{"compound": "rhombohedral CuAlO2(01-12)/rhombohedral AgScO2(01-12) heterointerface, fit 2", "method": "r2SCAN+rVV10 with HSE06 band edges", "VBO (CuAlO2 − AgScO2) [eV]": 0.674, "CBO (CuAlO2 − AgScO2) [eV]": 0.649}
{"compound": "P21 HfZrO4(10-2) [ferroelectric hafnia (210)] on P63mc ZnO(11-20)", "method": "r2SCAN+rVV10 with HSE06 band edges", "VBO (HfZrO4 − ZnO) [eV]": -0.265, "CBO (HfZrO4 − ZnO) [eV]": 2.93}
{"compound": "t-ZrO2(101)/trigonal HfS2(0001) heterointerface", "method": "r2SCAN+rVV10 with HSE06 band edges", "VBO (ZrO2 − HfS2) [eV]": -0.769, "CBO (ZrO2 − HfS2) [eV]": 3.08}
{"compound": "cubic SrF2(110)/tetragonal AlGaAs2(100) [zincblende (110)] heterointerface", "method": "r2SCAN+rVV10 with HSE06 band edges", "VBO (SrF2 − AlGaAs2) [eV]": -6.48, "CBO (SrF2 − AlGaAs2) [eV]": 0.842}
{"compound": "kesterite-type Cu2ZnGeTe4(100)/tetragonal AlInP2(100) [zincblende (110)] heterointerface", "method": "r2SCAN+rVV10 with HSE06 band edges", "VBO (Cu2ZnGeTe4 − AlInP2) [eV]": 1.13, "CBO (Cu2ZnGeTe4 − AlInP2) [eV]": -0.669}
{"compound": "tetragonal SnO2(100)/cubic KZnF3(110) heterointerface", "method": "r2SCAN+rVV10 with HSE06 band edges", "VBO (SnO2 − KZnF3) [eV]": 1.26, "CBO (SnO2 − KZnF3) [eV]": -2.27}
{"compound": "trigonal MgBr2(0001)/cubic InSb(110) heterointerface", "method": "r2SCAN+rVV10 with HSE06 band edges", "VBO (MgBr2 − InSb) [eV]": -3.37, "CBO (MgBr2 − InSb) [eV]": 2.00}
{"compound": "F-43m GaN(110) on F-43m BN(110)", "method": "r2SCAN+rVV10 with HSE06 band edges", "VBO (GaN − BN) [eV]": -0.625, "CBO (GaN − BN) [eV]": -3.41}
{"compound": "tetragonal AuI(001)/antiferroelectric PbZrO3(001) heterointerface", "method": "r2SCAN+rVV10 with HSE06 band edges", "VBO (AuI − PbZrO3) [eV]": 0.591, "CBO (AuI − PbZrO3) [eV]": -0.841}
{"compound": "Fm-3m Li2S(111) on P63mc PbI2(0001) [4H polytype]", "method": "r2SCAN+rVV10 with HSE06 band edges", "VBO (Li2S − PbI2) [eV]": 1.38, "CBO (Li2S − PbI2) [eV]": 3.50}
{"compound": "cubic SrS(100)/cubic Si(100) heterointerface", "method": "r2SCAN+rVV10 with HSE06 band edges", "VBO (SrS − Si) [eV]": -2.07, "CBO (SrS − Si) [eV]": 0.229}
{"compound": "cubic MgS(100)/hexagonal MnTe(10-12) heterointerface", "method": "r2SCAN+rVV10 with HSE06 band edges", "VBO (MgS − MnTe) [eV]": -2.22, "CBO (MgS − MnTe) [eV]": 0.554}